According to transition-state theory on r2SCAN+rVV10 with PBEsol's prefactor, a single Cu adatom at an A step (with a square microfacet) of Ru(0001) (remark: this method missed its lab check on barriers; the slab's magnetism may be an artefact) has a rate per path of hopping on the terrace (25 °C) of 1.6e+10 s⁻¹ and a rate per path of hopping on the terrace (100 °C) of 4.2e+10 s⁻¹.

According to transition-state theory on RPBE with r2SCAN+rVV10's prefactor, a single Ir adatom at an A step (with a square microfacet), with W in every second site of its edge, of Ir(111) (remark: the same calculation in r2SCAN+rVV10 missed its lab check on barriers; the added element's arrangement is assumed) has a rate per path of hopping on the terrace (25 °C) of 1800 s⁻¹, a rate per path of hopping on the terrace (100 °C) of 120000 s⁻¹, a rate per path of hopping on the terrace (250 °C) of 1.5e+07 s⁻¹ and a rate per path of hopping on the terrace (400 °C) of 2.2e+08 s⁻¹.

At the transition-state theory on r2SCAN+rVV10 level, a single Cu adatom at a close-packed step of Al(100) (remark: this method missed its lab check on barriers) shows a rate per path of hopping on the terrace (25 °C) of 1e-05 s⁻¹, a rate per path of hopping on the terrace (100 °C) of 0.036 s⁻¹, a rate per path of hopping on the terrace (250 °C) of 400 s⁻¹ and a rate per path of hopping on the terrace (400 °C) of 71000 s⁻¹.

According to transition-state theory on RPBE with r2SCAN+rVV10's prefactor, an isolated Cu adatom at an Sn-alloyed close-packed step edge on Cu(100) (Sn in alternate edge sites) (remark: the same calculation in r2SCAN+rVV10 missed its lab check on barriers; the adatom is metastable, as it's lower once it enters or rearranges the surface; the added element's arrangement is assumed) has a rate per path of hopping on the terrace (25 °C) of 8700 s⁻¹, a rate per path of hopping on the terrace (100 °C) of 470000 s⁻¹, a rate per path of hopping on the terrace (250 °C) of 4.4e+07 s⁻¹ and a rate per path of hopping on the terrace (400 °C) of 5.5e+08 s⁻¹.

At the transition-state theory on PBEsol level, an isolated Mo adatom at an Ti-alloyed close-packed step edge on Mo(110) (Ti in alternate edge sites) (remark: the same calculation in r2SCAN+rVV10 missed its lab check on barriers; the adatom is metastable, as it's lower once it enters or rearranges the surface; the added element's arrangement is assumed) shows a rate per path of hopping on the terrace (25 °C) of 1.9 s⁻¹, a rate per path of hopping on the terrace (100 °C) of 500 s⁻¹, a rate per path of hopping on the terrace (250 °C) of 290000 s⁻¹ and a rate per path of hopping on the terrace (400 °C) of 9.6e+06 s⁻¹.

According to transition-state theory on RPBE with PBEsol's prefactor, one adsorbed Rh atom at a B-type step (triangular microfacet) of Rh(111) with an alternating Rh–Si step edge (remark: the same calculation in r2SCAN+rVV10 missed its lab check on barriers; the added element's arrangement is assumed; only a scale, as the barrier is under 3 kT) has a rate per path of hopping on the terrace (400 °C) of 1.4e+11 s⁻¹.

According to transition-state theory on PBEsol, a single molybdenum adatom at the B-type step edge, with its triangular microfacet, on platinum (111) (remark: the same calculation in r2SCAN+rVV10 missed its lab check on barriers; the adatom is metastable, as it's lower once it enters or rearranges the surface) has a rate per path of hopping on the terrace (25 °C) of 5.6e+06 s⁻¹, a rate per path of hopping on the terrace (100 °C) of 8.8e+07 s⁻¹, a rate per path of hopping on the terrace (250 °C) of 2e+09 s⁻¹ and a rate per path of hopping on the terrace (400 °C) of 1.2e+10 s⁻¹.

According to transition-state theory on RPBE, a single Ni adatom at a B step (with a triangular microfacet) of Ni(111) (remark: the same calculation in r2SCAN+rVV10 missed its lab check on barriers) has a rate per path of hopping on the terrace (25 °C) of 3.9e+10 s⁻¹ and a rate per path of hopping on the terrace (100 °C) of 8.8e+10 s⁻¹.